When an O atom (bonded to 3 In and 1 Zn; 3.56 Å from the defect) (the lower in coupling of 2 such) at interstitial H (charge -1; as H on metal; nearest metals In at 1.7 Å, Ga at 1.9 Å, Ga at 2.9 Å, In at 3.4 Å and In at 3.5 Å) in amorphous InGaZnO<sub>4</sub> is calculated with LAK on r2SCAN geometries (remark: such values missed their lab check; a learned potential made the glass; usually not the lowest form at this charge), the ¹⁷O quadrupole coupling C_Q (eQV_zz/h) is 2.02 MHz.